Calculated properties

MACE-MPA-0 (machine-learned potential) run on lautite (CuAsS), iron substitutional on copper, substitution level 1/8 finished: substitutional energy = 0.64 eV
DFT-HSE06 run on TiAu4 (#12), indium substitutional on gold, substitution level 1/24 finished: substitutional energy = 0.79 eV
r2SCAN+rVV10 run on NbMoS3Se (Cm), P substituting for Se (next to 3 Mo), 1 in 6 finished: substitutional energy = 1.43 eV
r2SCAN+rVV10 run on Sc2Ru3Ni (R-3m), Mn substituting for Sc, 1 in 8 finished: substitutional energy = 1.50 eV